Q: What does r2SCAN+rVV10 give for the ligand transfer O* + SOCl2 → O-SOCl* + Cl*, which hands Cl to a top Hf atom (originally bonded to 6 O) on bare monoclinic HfO2(-111) (1.31 nm² cell) (remark: the ligand ends on another atom)?
A: The Cl-Hf distance in the product between the atoms that were meant to bond is 3.22 Å and the length of the new S-O bond in the product is 1.53 Å.